First-principles data

Task: estimate the r2SCAN with HSE06 band edges result for O on Ge's site in cubic antiperovskite Ca3GeO (Pm-3m) (remark: further charges may be stable).
Answer: unpaired electron count at charge +1 1 and unpaired electron count at charge 0 0.00

Task: estimate the r2SCAN with HSE06 band edges result for Au replacing Zr in orthorhombic ZrO2 (zirconia) (#29).
Answer: unpaired electron count at charge +1 0.00, unpaired electron count at charge 0 1, unpaired electron count at charge -1 0.00, unpaired electron count at charge -2 1 and unpaired electron count at charge -3 0.00

Task: estimate the r2SCAN with HSE06 band edges result for Ti replacing Ta in monoclinic Ta2O5 (tantalum pentoxide) (#8) (at (0.48, 0, 0.45), Wyckoff 2a).
Answer: unpaired electron count at charge +1 0.00, unpaired electron count at charge 0 1, unpaired electron count at charge -1 0.00 and unpaired electron count at charge -2 1

Q: What does r2SCAN with HSE06 band edges give for F replacing O in reidite (zirconium silicate) (remark: further charges may be stable)?
A: The unpaired electron count at charge +1 is 0.00 and the unpaired electron count at charge 0 is 1.

Q: What does r2SCAN+rVV10 with HSE06 band edges give for a Mg-site vacancy in tetragonal MgZnSe2 (#115) (remark: further charges may be stable)?
A: The unpaired electron count at charge +3 is 1, the unpaired electron count at charge +2 is 0.00, the unpaired electron count at charge -1 is 1 and the unpaired electron count at charge -2 is 0.00.

Task: estimate the r2SCAN with HSE06 band edges result for a Sr interstitial in tetragonal Sr2TeF2 (#139) (remark: further charges may be stable).
Answer: unpaired electron count at charge +2 0.00, unpaired electron count at charge +1 1 and unpaired electron count at charge 0 2

Task: estimate the r2SCAN with HSE06 band edges result for Y on Sr's site in SrLaMgTaO6 (Pc) (remark: further charges may be stable).
Answer: unpaired electron count at charge +1 0.00 and unpaired electron count at charge 0 1

Task: estimate the r2SCAN+rVV10 with HSE06 band edges result for F replacing O in triclinic C13H20N2O (prilocaine) (#2).
Answer: unpaired electron count at charge +1 0.00, unpaired electron count at charge 0 1 and unpaired electron count at charge -1 0.00

Task: estimate the r2SCAN with HSE06 band edges result for a Zn interstitial in tetragonal Zn3BeSe4 (#121).
Answer: unpaired electron count at charge +2 0.00, unpaired electron count at charge +1 1 and unpaired electron count at charge 0 0.00

Q: What does r2SCAN with HSE06 band edges give for vanadium replacing Ga in monoclinic Ag2Ga2SeS3 (#5)?
A: The unpaired electron count at charge +2 is 0.00, the unpaired electron count at charge +1 is 1 and the unpaired electron count at charge 0 is 2.

Task: estimate the r2SCAN with HSE06 band edges result for N replacing P in hexagonal CaGa2P2 (#194).
Answer: unpaired electron count at charge 0 0.00 and unpaired electron count at charge -1 1

Task: estimate the r2SCAN with HSE06 band edges result for a Li interstitial defect in ReO3-type uranium trioxide (remark: The perfect crystal gains by a distortion that a defect or a carrier set off in another calculation, so it is probably unstable at 0 K, and these numbers are for the undistorted form).
Answer: unpaired electron count at charge +1 0.00 and unpaired electron count at charge 0 1

Task: estimate the r2SCAN with HSE06 band edges result for P replacing O in rutile tin dioxide (remark: further charges may be stable).
Answer: unpaired electron count at charge +3 0.00, unpaired electron count at charge +1 0.00 and unpaired electron count at charge 0 1

Q: What does r2SCAN with HSE06 band edges give for a Li interstitial defect in monoclinic Cd2(SO4)(OH)2 (#15) (remark: further charges may be stable)?
A: The unpaired electron count at charge +1 is 0.00 and the unpaired electron count at charge 0 is 1.

Q: What does r2SCAN with HSE06 band edges give for P on S's site in Ag3AsS4 (Pmn21) (site 4b at 0.23 0.66 0.58) (remark: further charges may be stable)?
A: The unpaired electron count at charge 0 is 1 and the unpaired electron count at charge -1 is 0.00.

Q: What does r2SCAN+rVV10 with HSE06 band edges give for Zn vacancy in MgCd2ZnSe4 (I-4) (remark: further charges may be stable)?
A: The unpaired electron count at charge +2 is 0.00, the unpaired electron count at charge 0 is 0.00, the unpaired electron count at charge -1 is 1 and the unpaired electron count at charge -2 is 0.00.

Task: estimate the r2SCAN with HSE06 band edges result for interstitial O in LiCl·H2O (Cmcm).
Answer: unpaired electron count at charge +2 0.00, unpaired electron count at charge +1 1, unpaired electron count at charge 0 0.00 and unpaired electron count at charge -2 0.00

Task: estimate the r2SCAN with HSE06 band edges result for a Sn interstitial in monoclinic Ba2Sn3O8 (#12).
Answer: unpaired electron count at charge +4 0.00 and unpaired electron count at charge +3 1

Q: What does r2SCAN+rVV10 with HSE06 band edges give for N replacing Te in antifluorite potassium telluride?
A: The unpaired electron count at charge +2 is 1, the unpaired electron count at charge 0 is 1 and the unpaired electron count at charge -1 is 0.00.

Q: What does r2SCAN with HSE06 band edges give for a Ta-site vacancy in Aurivillius-phase strontium bismuth tantalate (#36)?
A: The unpaired electron count at charge +1 is 0.00, the unpaired electron count at charge 0 is 1, the unpaired electron count at charge -1 is 2, the unpaired electron count at charge -2 is 1, the unpaired electron count at charge -3 is 0.00 and the unpaired electron count at charge -5 is 0.00.

Task: estimate the r2SCAN with HSE06 band edges result for Mg on Ga's site in BaCaGa4O8 (Imm2).
Answer: unpaired electron count at charge +2 1, unpaired electron count at charge 0 1 and unpaired electron count at charge -1 0.00

Q: What does r2SCAN+rVV10 with HSE06 band edges give for P replacing S in rhombohedral ZrS2 (zirconium disulfide) (#166) (Wyck. 6c, x/a = 0, y/b = 0, z/c = 0.38)?
A: The unpaired electron count at charge +1 is 0.00, the unpaired electron count at charge 0 is 1 and the unpaired electron count at charge -1 is 0.00.

Task: estimate the r2SCAN with HSE06 band edges result for a Si antisite on the Mg site in monoclinic Mg2Si2AsP3 (#5).
Answer: unpaired electron count at charge +2 0.00, unpaired electron count at charge +1 1 and unpaired electron count at charge 0 0.00

Task: estimate the r2SCAN with HSE06 band edges result for vanadium replacing Cu in tetragonal Cu2AlBSe4 (#82) (at (0, 0, 0), Wyckoff 2a).
Answer: unpaired electron count at charge +2 2, unpaired electron count at charge +1 3, unpaired electron count at charge 0 4, unpaired electron count at charge -1 3 and unpaired electron count at charge -2 4

Q: What does r2SCAN with HSE06 band edges give for a Sb-site vacancy in ullmannite-type IrSbSe (remark: further charges may be stable)?
A: The unpaired electron count at charge +2 is 1, the unpaired electron count at charge +1 is 0.00, the unpaired electron count at charge 0 is 1, the unpaired electron count at charge -1 is 0.00 and the unpaired electron count at charge -2 is 1.

Q: What does r2SCAN with HSE06 band edges give for an Ag interstitial defect in anatase titanium dioxide (remark: further charges may be stable)?
A: The unpaired electron count at charge +3 is 0.00, the unpaired electron count at charge +2 is 1 and the unpaired electron count at charge +1 is 0.00.

Task: estimate the r2SCAN with HSE06 band edges result for Al replacing Sn in orthorhombic Zn2SnO4 (zinc orthostannate) (#65).
Answer: unpaired electron count at charge 0 1 and unpaired electron count at charge -1 0.00

Task: estimate the r2SCAN with HSE06 band edges result for N replacing S in monoclinic Y2OS2 (#14) (crystallographic site 4e, x/a = 0.42, y/b = 0.22, z/c = 0.47).
Answer: unpaired electron count at charge +3 0.00, unpaired electron count at charge +2 1, unpaired electron count at charge +1 0.00 and unpaired electron count at charge -1 0.00

Q: What does r2SCAN with HSE06 band edges give for Ba vacancy in Ba2LaSbO6 (R-3) (remark: further charges may be stable)?
A: The unpaired electron count at charge +2 is 0.00, the unpaired electron count at charge -1 is 1 and the unpaired electron count at charge -2 is 0.00.

Q: What does r2SCAN+rVV10 with HSE06 band edges give for Mg replacing Cu in orthorhombic Rb2CuTaSe4 (#70)?
A: The unpaired electron count at charge +1 is 0.00, the unpaired electron count at charge 0 is 1 and the unpaired electron count at charge -1 is 2.

Task: estimate the r2SCAN with HSE06 band edges result for La replacing Sr in tetragonal Li2SrGeS4 (#121) (remark: further charges may be stable).
Answer: unpaired electron count at charge +1 0.00 and unpaired electron count at charge 0 1

Task: estimate the r2SCAN with HSE06 band edges result for W on Ta's site in Bi7Ta3O18 (P1) (site 1a at 0.83 0.65 0.79).
Answer: unpaired electron count at charge +1 0.00, unpaired electron count at charge 0 1 and unpaired electron count at charge -1 0.00